Simulation summary

- SnGeO4 (space group Pmmm): DFT-LDA (remark: doubtful: it includes the strain energy of another functional's geometry) ΔHf -1.85 eV per atom
- K3BAs2 (space group C2/c), (110)-oriented surface, 6.3 Å thick film: PET-OMat-S+D3(BJ) (machine-learned potential) surface energy γ 0.33 J/m²
- CdZn2S2Se (space group P6_3mc), (10-10)-oriented surface, 6.8 Å thick film: r2SCAN meta-GGA E_vac − E_VBM 6.04 eV
- IrCoCuAl, (110) film, about 8 Å thick, with Ni for the outermost Al: HSE06 hybrid DFT density of states within about 0.2 eV of the Fermi energy 0.304 states/eV per atom, spin polarization near the Fermi level -14.56 %, max. atomic spin moment ms 2.213 μ_B
- rock-salt stannous telluride, S_Te, 6.25% S-doped: r2SCAN meta-GGA a-axis lattice constant 6.387 Å, mean distance between the dopant and its 6 nearest neighbours 3.131 Å, relative change in mean atomic volume 0.534 %
- YHfNi (space group P4/nmm), (101)-oriented surface, 14.6 Å thick film: r2SCAN+rVV10 work function φ 2.90 eV
- ordered Ta0.5Nb0.5W0.5Mo0.5 (space group F-43m): DFT (PBEsol) ΔHf -0.12 eV per atom
- MnRuCoSi (space group F-43m), neutral Co_Ru, supercell of 32 atoms: mBEEF density of states within about 0.4 eV of the Fermi energy 0.500 states/eV per atom, spin polarization near the Fermi level 80.63 %, total spin moment ms of the cell 33.14 μ_B, max. atomic spin moment ms 3.277 μ_B